| Formula | Case | Method | Remark | Position of the slab's lowest empty electronic level after the step and loss of any gaseous product (vacuum level set to zero) [eV] |
|---|---|---|---|---|
| (2×1)-reconstructed Si(100) surface with each dimer atom capped by a single H | etch step (*Si)2(*SiH)Si• + COF2(g) → (*Si)2(*SiH)SiF + COF(g) (the dangling bond taking F from COF2), supercell cross-section 1.18 nm² | r2SCAN+rVV10 | its k-points omit Γ, so the gap may be too wide | -3.79 |
| diamond(100)-(2×1), with one H on each dimer atom | etch step (*C)2(*CH)CH + HF(g) → (*C)2(*CH)CF + H2(g) (HF replacing H), 1.01 nm² cell | HSE06-D3(BJ)//r2SCAN+rVV10 | its k-points omit Γ, so the gap may be too wide | -0.82 |